Mg8Au2In3 [No. 65] by DFT (r2SCAN) -> states at the Fermi level per eV per atom of its element (Au 5d) 0.024, states at the Fermi level per eV per atom of its element (In 5s) 0.088, states at the Fermi level per eV per atom of its element (In 5p) 0.54
Sc8Sn [No. 139] by DFT (r2SCAN) -> states at the Fermi level per eV per atom of its element (Sc 3d) 1.19, states at the Fermi level per eV per atom of its element (Sn 5s) 0.015, states at the Fermi level per eV per atom of its element (Sn 5p) 0.20
MgTi2Pd8 [No. 12] by DFT (r2SCAN) -> states at the Fermi level per eV per atom of its element (Ti 3d) 1.30, states at the Fermi level per eV per atom of its element (Pd 4d) 0.27
Sc2PtSn [No. 11] by DFT (r2SCAN) -> states at the Fermi level per eV per atom of its element (Sc 3d) 0.26, states at the Fermi level per eV per atom of its element (Pt 5d) 0.051, states at the Fermi level per eV per atom of its element (Sn 5s) 0.005, states at the Fermi level per eV per atom of its element (Sn 5p) 0.061
Ba6P2I3Cl [No. 12] by r2SCAN+rVV10 -> states at the Fermi level per eV per atom of its element (Ba 5d) 0.74, states at the Fermi level per eV per atom of its element (P 3p) 0.048, states at the Fermi level per eV per atom of its element (I 5p) 0.032, states at the Fermi level per eV per atom of its element (Cl 3p) 0.017
Zr2TiNi2 [No. 71] by DFT (r2SCAN) -> states at the Fermi level per eV per atom of its element (Zr 4d) 1.43, states at the Fermi level per eV per atom of its element (Ti 3d) 1.14, states at the Fermi level per eV per atom of its element (Ni 3d) 0.50
Sc3PtO [Cmcm] by DFT (r2SCAN) -> states at the Fermi level per eV per atom of its element (Sc 3d) 0.96, states at the Fermi level per eV per atom of its element (Pt 5d) 0.17, states at the Fermi level per eV per atom of its element (O 2p) 0.024
Sc2HfCuAu2Zn3 [Amm2] by DFT (r2SCAN) -> states at the Fermi level per eV per atom of its element (Sc 3d) 1.15, states at the Fermi level per eV per atom of its element (Hf 5d) 1.17, states at the Fermi level per eV per atom of its element (Cu 3d) 0.081, states at the Fermi level per eV per atom of its element (Au 5d) 0.083, states at the Fermi level per eV per atom of its element (Zn 3d) 0.011
VW2 [No. 69] by DFT (r2SCAN) -> states at the Fermi level per eV per atom of its element (V 3d) 0.74, states at the Fermi level per eV per atom of its element (W 5d) 0.29
PdTe [No. 44] by DFT (r2SCAN) -> states at the Fermi level per eV per atom of its element (Pd 4d) 0.39, states at the Fermi level per eV per atom of its element (Te 5s) 0.032, states at the Fermi level per eV per atom of its element (Te 5p) 0.61
GaCr3N2 [No. 63] by DFT (r2SCAN) -> states at the Fermi level per eV per atom of its element (Ga 4s) 0.023, states at the Fermi level per eV per atom of its element (Ga 4p) 0.16, states at the Fermi level per eV per atom of its element (Cr 3d) 0.54, states at the Fermi level per eV per atom of its element (N 2p) 0.059
Ba13Sr2 [No. 2] by DFT (r2SCAN) -> states at the Fermi level per eV per atom of its element (Ba 5d) 0.86, states at the Fermi level per eV per atom of its element (Sr 4d) 0.66
Fr2NaYbI6 [No. 225] by r2SCAN+rVV10 -> states at the Fermi level per eV per atom of its element (Yb 5d) 0.008, states at the Fermi level per eV per atom of its element (Yb 4f) 2.91, states at the Fermi level per eV per atom of its element (I 5p) 0.66
Sc4In5Al2 [P2/m] by DFT (r2SCAN) -> states at the Fermi level per eV per atom of its element (Sc 3d) 0.76, states at the Fermi level per eV per atom of its element (In 5s) 0.023, states at the Fermi level per eV per atom of its element (In 5p) 0.25, states at the Fermi level per eV per atom of its element (Al 3p) 0.17
Ag3Pd3Se8 [No. 166] by DFT (r2SCAN) -> states at the Fermi level per eV per atom of its element (Ag 4d) 0.32, states at the Fermi level per eV per atom of its element (Pd 4d) 0.47, states at the Fermi level per eV per atom of its element (Se 4p) 0.74
Pd3AuZn4 [P4/mmm] by DFT (r2SCAN) -> states at the Fermi level per eV per atom of its element (Pd 4d) 0.16, states at the Fermi level per eV per atom of its element (Au 5d) 0.078, states at the Fermi level per eV per atom of its element (Zn 3d) 0.006